First-principles data

## Ir1 Si1 (space group #62), native Si interstitial
GGA-PBEsol results
remark: the same calculation in r2SCAN missed its lab check on diffusion in compounds; the perfect crystal would probably distort at 0 K; the crystal distorts easily, so it may depend on the cell; may not be converged with the cell's size
activation energy of diffusion, formation plus migration (along b, stoichiometric crystal at 300 °C): 3.44 eV
activation energy of diffusion, formation plus migration (along c, stoichiometric crystal at 300 °C): 3.44 eV